Compound & Symmetry & System & Theory & Remark & Result \\
\hline
Cu3Ni3Sn2 & Fmmm & +3% biaxial strain in the (100) plane & hybrid DFT (HSE06) & - & volume per atom 13.4 Å3/atom \\
HfTiSb & I4/mmm, no. 139 & - & DFT (r2SCAN) & - & ΔE$_f$ -0.45 eV/atom \\
Al4P2AsSb & Amm2 & +1.5% biaxial strain in the (001) plane & DFT (PBEsol) & - & volume per atom 23.4 Å3/atom \\
Sb$_4$Se$_4$BrCl$_3$ & P3m1, no. 156 & -1.2% axial strain in the [1-100] direction & GW (G₀W₀@r²SCAN) & - & calculated direct gap E$_g$,dir 1.607 eV \\
Be$_3$HgS$_3$Se & R3m, no. 160 & -2% axial strain in the [11-20] direction & DFT (r2SCAN) & - & mean transverse strain ε$_{trans}$ 0.467 % \\
Ni$_2$Co & I4/mmm, no. 139 & biaxially strained by +1% in the (001) plane, cell otherwise fixed & DFT (PBEsol) & - & average DOS within approximately ±0.2 eV of the Fermi level 1.027 states/eV per atom; average Fermi velocity 3.299 10⁵ m/s; near-E$_F$ spin polarization -69.08 %; maximum local spin moment 1.744 μB; strain energy 3.381 meV/atom; avg. in-plane stress (+ = tension) 4.997 GPa \\
AlCdAsSe & R3m, no. 160 & - & DFT (PBEsol) & doubtful & average high-frequency dielectric constant 8.752; zero-frequency electronic refractive index (directional average) 2.958 \\
TiRhAs & F-43m & +2% uniaxial strain along [111], other dimensions held & DFT (PBEsol) & - & strain energy 5.337 meV/atom; σ$_{uniaxial}$ (tensile > 0) 5.172 GPa \\
SrRaSTe & R3m, no. 160 & +3% axial strain in the [0001] direction & DFT (PBEsol) & - & strain energy 4.282 meV/atom; σ$_{uniaxial}$ (tensile > 0) 1.354 GPa \\
InYN$_2$ & I4$_1$/amd, no. 141 & - & PET-OMAD-S+D3(BJ) (machine-learned potential) & - & polycrystalline shear modulus in the Voigt-Reuss-Hill approximation 99.70 GPa; Hill-averaged Young's modulus 250.1 GPa; elastic stiffness constant C$_{11}$ 291.6 GPa; elastic stiffness constant C$_{12}$ 78.46 GPa; elastic stiffness constant C$_{13}$ 116.0 GPa; elastic stiffness constant C$_{33}$ 334.9 GPa \\
I$_4$BrF$_3$ & Imm2, no. 44 & - & TPSS & doubtful: it includes the strain energy of another functional's geometry & IBr–IF mixing energy (Cmcm endmembers as reference) -13.18 meV/atom \\
InBiCa$_2$S$_5$ & Cmc2$_1$, no. 36 & - & hybrid DFT (HSE06) & without LO-TO splitting & top zone-centre optical mode 379 cm-1 \\
YV2Ge2 & I4/mmm & - & LAK & doubtful: it includes the strain energy of another functional's geometry & ΔE$_f$ -0.56 eV/atom \\
Al$_2$ZnLaSi & I4mm, no. 107 & - & MACE-MPA-0 (machine-learned potential) & - & lowest zone-centre optic mode frequency (negative when imaginary) 99.44 cm-1 \\
CuCs$_3$F$_6$ & P-1, no. 2 & under 4 GPa & HSE12 & - & calculated VBM–CBM gap 4.81 eV \\
NiRuMo$_2$ & Pmm2, no. 25 & - & DFT (PBEsol) & - & Poisson's ratio (Voigt–Reuss–Hill average) 0.329; longitudinal sound velocity v$_l$ (polycrystalline) 6.307 km s⁻¹; polycrystalline transverse sound velocity 3.182 km s⁻¹; Debye temperature from elastic wave velocities 445.1 K \\
In$_2$SbTe & P4/mmm, no. 123 & - & DFT (PBEsol) & - & lowest zone-centre optic mode frequency (negative when imaginary) 21.22 cm-1 \\
Fe$_3$VZr$_2$ & R-3m, no. 166 & under 12 GPa & r²SCAN+rVV10 & doubtful & calculated VBM–CBM gap 0.00 eV \\
ScYLa$_2$O$_6$ & R3, no. 146 & - & r²SCAN+D3(BJ) & - & ΔE$_f$ -3.75 eV/atom \\
SnSrNa$_2$Br$_6$ & R3, no. 146 & - & rev-vdW-DF2 & doubtful: it includes the strain energy of another functional's geometry & ΔE$_f$ -1.73 eV/atom \\
PtS (platinum monosulfide) & P4$_2$/mmc, no. 131 & [001]–[100] shear strain: +2.25% & DFT (LDA) & - & strain energy 0.822 meV/atom; shearing stress 0.645 GPa \\
Cd$_4$S$_3$Se & I4/mmm, no. 139 & -2% axial strain in the [100] direction & hybrid DFT (HSE06) & - & calculated direct gap E$_g$,dir 1.773 eV; strain energy 2.784 meV/atom; σ$_{uniaxial}$ (tensile > 0) -2.187 GPa \\
Pt$_6$Rh$_4$NdLa & Immm, no. 71 & - & hybrid DFT (HSE06) & - & total magnetic moment per atom 0.08 μB per atom \\
AlGaCuTi & Pmmm, no. 47 & fixed HfCuGaAl cell & MS1 & - & average DOS within approximately ±0.2 eV of the Fermi level 0.481 states/eV per atom; average Fermi velocity 4.557 10⁵ m/s \\